Calculated properties

## GaC<sub>2</sub>H<sub>6</sub>TeBr in P1, No. 1, Zn at the Ga position (Zn<sub>Ga</sub>)
r2SCAN+rVV10, against HSE06's band edges results
acceptor ionization energy: 0.40 eV
depth ΔE of the deepest defect level from the closer of E<sub>c</sub> and E<sub>v</sub>: 0.40 eV
photon energy at the acceptor emission maximum: 2.07 eV
classical capture barrier: 4.23 eV

## Al<sub>4</sub>Ga<sub>2</sub>AuCu<sub>5</sub>O<sub>12</sub> in P2/m, No. 10, N at the O position (N<sub>O</sub>)
r2SCAN, against HSE06's band edges results
acceptor ionization energy: 0.15 eV
depth ΔE of the deepest defect level from the closer of E<sub>c</sub> and E<sub>v</sub>: 0.15 eV

## K<sub>2</sub>AgHF<sub>2</sub>I<sub>2</sub> in C222<sub>1</sub>, No. 20, K vacancy (V<sub>K</sub>)
r2SCAN+rVV10, against HSE06's band edges results
acceptor ionization energy: 0.65 eV
depth ΔE of the deepest defect level from the closer of E<sub>c</sub> and E<sub>v</sub>: 0.65 eV

## ZnLuAsO in R-3m, No. 166, H interstitial (H<sub>i</sub>)
a hydrogen-like model (on r2SCAN's band mass) results
remark: a hydrogen-like estimate
acceptor ionization energy: 0.02 eV
depth ΔE of the deepest defect level from the closer of E<sub>c</sub> and E<sub>v</sub>: 0.02 eV

## Rb3As2Cl9 in P-3m1, S on Cl's site
r2SCAN+rVV10, against HSE06's band edges results
acceptor ionization energy: 0.84 eV
depth ΔE of the deepest defect level from the closer of E<sub>c</sub> and E<sub>v</sub>: 0.84 eV

## BN (boron nitride) in P6<sub>3</sub>mc, No. 186, C at the N position (C<sub>N</sub>)
r2SCAN+rVV10, against HSE06's band edges results
acceptor ionization energy: 1.20 eV
depth of the deepest carbon defect level: 1.20 eV

## Be<sub>2</sub>SeS in I-42d, No. 122, Li at the Be position (Li<sub>Be</sub>)
r2SCAN, against HSE06's band edges results
acceptor ionization energy: 0.77 eV
depth ΔE of the deepest defect level from the closer of E<sub>c</sub> and E<sub>v</sub>: 0.77 eV